DFT results

We ran hybrid DFT (HSE06) on the (100) surface plane of Pd₃Bi in Pmma (film 16.4 angstroms in thickness) and found that its work function φ is 4.55 eV.
We ran vdW-DF-C09 on the (110) surface of Co4Ni in I4/m (11.6 Å film) and found that its work function φ is 3.97 eV.
We ran PBEsol+SOC on a 2D form of HfZrVS₆ in R3 (number of layers: 2) and found that its work function φ is 5.94 eV.
We ran hybrid DFT (HSE06) on the (112̄0) surface plane of Hf₂TaC₂N in P3m1 (film 8.0 angstroms in thickness) and found that its work function φ is 3.22 eV.
When the (110) surface plane of SnSeTe in C2/m (film 7.6 angstroms in thickness) is calculated with HSE12s+SOC (remark: doubtful: this k-mesh is coarse for a metal), the work function φ is 4.99 eV.
When the (001) surface plane of BaPt₄In₆ in I4̄2m (film 10.0 angstroms in thickness) is calculated with DFT (PBEsol), the work function φ is 4.16 eV.
When a (100)-oriented slab of ZrAgAl (about 11 Å thick, with copper in place of the outermost silver) is calculated with DFT (r2SCAN), the work function φ is 3.79 eV.
When the (100) surface plane of Pd₂ZnIn₂ in P4/mbm (film 10.3 angstroms in thickness) is calculated with DFT (r2SCAN), the work function φ is 4.47 eV.
In the lab, CrSi2 (C40, P6222) shows a work function of 3.9 eV. We ran DFT (r2SCAN) on the (001) surface plane of CrSi₂ in Fddd (film 10.5 angstroms in thickness) and found that its work function φ is 4.20 eV.
We ran DFT (LDA) on the (010) surface plane of Zr₂Ti₃Ge₄ in P2₁/c (film 13.8 angstroms in thickness) and found that its work function φ is 3.52 eV.
When the (100) surface of Nb3Ge2 in P4/mbm (13.6 Å film) is calculated with hybrid DFT (HSE06), the work function φ is 4.23 eV.
We ran vdW-DF3-opt1 on the (10-10) surface of Ca3Sn in P63/m (12.4 Å film) and found that its work function φ is 2.86 eV.
When the (110) surface plane of CuSnSb in F4̄3m (film 6.9 angstroms in thickness) is calculated with r2SCAN+SOC, the work function φ is 4.35 eV.
We ran r2SCAN+rVV10 on the (101) surface of IrPtSn4 in P4/mmm (11.1 Å film) and found that its work function φ is 4.42 eV.
When the (11-20) surface of Ta2WMoC4 in P3m1 (4.4 Å film) is calculated with DFT (r2SCAN), the work function φ is 4.25 eV.
We ran DFT (PBEsol) on the (010) surface plane of Rh₅Si₃ in Pbam (film 15.2 angstroms in thickness) and found that its work function φ is 4.40 eV.
When the (100) surface plane of V₇Sn in I4/mmm (film 4.3 angstroms in thickness) is calculated with DFT (PBEsol), the work function φ is 4.44 eV.
We ran DFT (PBEsol) on a neutral Pt(Se) center (site 2 of 3) in a sheet of PtTa₂Se₆ (supercell of 27 atoms) (remark: doubtful) and found that its work function φ is 4.81 eV.
When the (001) surface of Co4GaSe8 in F-43m (15.0 Å film) is calculated with DFT (PBEsol), the work function φ is 5.00 eV.
When the (110) surface plane of ScAuAgGa in F4̄3m (film 4.6 angstroms in thickness) is calculated with TM, the work function φ is 4.10 eV.
When a (001)-oriented slab of NbGe (slab thickness of about 10 Å) is calculated with MS-PBEl, the work function φ is 3.94 eV.
When the (110) surface plane of AuCu₄ in I4/m (film 8.3 angstroms in thickness) is calculated with hybrid DFT (HSE06), the work function φ is 4.25 eV.
We ran hybrid DFT (HSE06) on the (110) surface plane of Ti₂PdCu₂ in P4/nmm (film 6.7 angstroms in thickness) and found that its work function φ is 4.44 eV.
When the (0001) surface plane of TaZn₃ in P6₃/mmc (film 15.5 angstroms in thickness) is calculated with DFT (LDA), the work function φ is 4.56 eV.
We ran HLE17 on the (110) surface of WMo2Cr in P4mm (4.3 Å film) and found that its work function φ is 4.91 eV.
We ran DFT (PBEsol) on the (100) surface plane of Ir₈Pt in I4/mmm (film 4.1 angstroms in thickness) and found that its work function φ is 4.97 eV.
We ran DFT (r2SCAN) on the (100) surface plane of VNi in P4/nmm (film 8.8 angstroms in thickness) and found that its work function φ is 4.09 eV.
We ran hybrid DFT (HSE06) on the (10-10) surface of LaRhSn in P-62m (6.4 Å film) and found that its work function φ is 2.46 eV.
When a (110)-oriented slab of MoRu₂Al (slab thickness of about 8 Å) is calculated with DFT (r2SCAN), the work function φ is 4.81 eV.
We ran DFT (r2SCAN) on the (001) surface plane of ScHfZr₂ in Pnma (film 6.4 angstroms in thickness) and found that its work function φ is 3.20 eV.
When the (010) surface plane of LaYFe₂CGe₂ in Cm (film 8.0 angstroms in thickness) is calculated with DFT (r2SCAN) (remark: doubtful), the work function φ is 3.94 eV.
When the (112̄0) surface plane of BaNi₃ in R3̄m (film 6.1 angstroms in thickness) is calculated with DFT (LDA), the work function φ is 2.59 eV.